DFT results

the CuPt-type GaInP2(11-20) surface (4.0 Å thick film) was studied in GGA-PBEsol, where its electron affinity equals 3.7 eV. Within GGA-PBE, Al2In2Sr [#44] is found to have a volume of 26 Å³/atom. GaAl2Sb3 [P3m1] was studied in r²SCAN, where its theoretical widest gap near the Fermi level equals 0.723 eV and its theoretical gap between filled and empty levels equals 0.723 eV. A sheet of WMoS2Se2 [Pm] (1 layer) was studied in PBE+D3(BJ), where its hole mass (harmonic mean over directions) equals 0.528 m_e.